DFT results

## Ti2GaC in R3m, uniaxially strained by -2% along [1-100]
DFT (LDA) results
mean density of states in a window of roughly ±0.2 eV centred on EF: 0.342 states/eV per atom
Fermi-surface average of vF: 4.185 10⁵ m/s

## NiSi2 in Fm-3m, +1.5% biaxial strain in the (001) plane, other dimensions held
DFT-PBEsol results
mean density of states in a window of roughly ±0.2 eV centred on EF: 0.306 states/eV per atom
Fermi-surface average of vF: 6.804 10⁵ m/s
strain energy: 5.893 meV atom⁻¹
mean in-plane stress σ∥ (positive = tensile): 4.822 GPa